Calculated properties

| compound | space group | system | functional | electron affinity [eV] | experiment |
|---|---|---|---|---|---|
| In$_2$GaAl$_2$P$_5$ (indium gallium aluminum phosphide) | R3m, no. 160 | (11$\bar{2}$0) slab, 6.0 Å thick | LDA | 5.06 | - |
| 1T-tin diselenide | - | two-dimensional structure, 2-layer stack | LDA | 5.52 | SnSe2 (P-3m1): electron affinity = 5.18 eV (n-type) |
| t-barium tetrafluorostannate | - | two-dimensional structure, 2-layer stack | r2SCAN+D3(BJ) | 2.08 | - |
| wurtzite zinc sulfide | - | (11$\bar{2}$0) slab, 7.7 Å thick | PBE | 3.60 | ZnS (cubic, F-43m): electron affinity = 3.9 eV (298 K) |
| AgCu$_3$O$_2$ (silver copper oxide) | - | (0001)-oriented slab, thickness ≈ 12 Å, indices referred to the ordered cell | PBE | 4.51 | - |
| germanium telluride | - | $\mathrm{V_{Te}}^{0}$ in a sheet, calculated in a cell of 36 atoms | LAK | 3.76 | - |
| antimony telluride | R$\bar{3}$m, no. 166 | two-dimensional structure, 1-layer | HSE06 | 3.99 | - |
| HfSnO$_4$ (hafnium tin oxide) | P$\bar{4}$2$_1$m, no. 113 | (100) slab, 4.8 Å thick | PBE | 5.46 | - |